Calculated properties

## WMoS3Se (space group Cm), neutral Mo(i), 36-atom supercell, referenced to the pure elements
r2SCAN+D3(BJ) results
formation energy: 3.7 eV

## TaMo4S10 (space group Cm), neutral V(S) (site 7 of 10), 30-atom supercell, referenced to the pure elements
r2SCAN+SOC results
remark: doubtful: it includes the strain energy of another functional's geometry
formation energy: 3.0 eV

## CaIrGaAl (space group R3m), neutral V(Ga), 52-atom supercell, referenced to the pure elements
r2SCAN+SOC results
formation energy: 1.9 eV

## HfZrMoZn (space group P4mm), neutral V(Zn), 32-atom supercell, referenced to the pure elements
r²SCAN results
formation energy: 1.9 eV